H interstitial near the HfO2–Ge(001) interface, 0.1 Å into the Ge from interface 2, the lower (001) face of Ge against HfO2, bonded to 1 O at charge +1, bonded to 1 O at charge -1 | HISS (remark: one site in one model; shallow levels aren't counted; includes a wider rearrangement of the stack; its depth differs with its charge) | Fermi-level-independent charge state within the band gap of Ge: 1 e
Ge_2O≡Ge• dangling bond with added NH2, near the GeO2/Ge(001) interface, z = 0.8 Å into Ge, with z = 0 at interface 1 | HISS (remark: one site in one model; shallow levels aren't counted; a lower structure may be missing; the passivant also bonds to other atoms; its depth differs with its charge) | Fermi-level-independent charge state within the band gap of Ge: 0.00 e